formula, space group, system, theory, formation energy per atom [eV per atom]
monoclinic Fe10Si, C2/m, spins ferromagnetic, GGA-PBEsol, -0.13